{"compound": "orthorhombic CsBaSb (cesium barium antimonide)", "space_group": "Pnma, No. 62", "method": "r2SCAN+rVV10", "ρ_calc [g/cc]": 4.59, "energy above the convex hull of competing phases [meV atom⁻¹]": -42, "cohesive energy [eV per atom]": 2.95}